With hybrid DFT (HSE06), we obtain for a niobium-on-gallium substitution in α-GaN (charge +1, spin 1/2, about C1 symmetry, nucleus: Ga with 4 N at 1.93 to 1.98 Å, 3.16 Å from the atom with the most spin) a nuclear quadrupole coupling constant (NQCC) of gallium-69 of 15.5 MHz, an EFG asymmetry (V_xx − V_yy)/V_zz of 0.63, an integrated spin magnetization in the atom's Voronoi volume of 0.008 electrons, a s-orbital spin population in the atom's PAW sphere of 0.004 electrons, a N_p↑ − N_p↓ in the atom's PAW sphere of 0.004 electrons and an integrated d spin density inside the atomic PAW sphere of 0.001 electrons.